PBEsol+D3(BJ) predicts that ordered Mg₀.₄Hg₀.₂Zn₀.₄O (R3m) has a mean atomic volume of 12.6 Å³ per atom.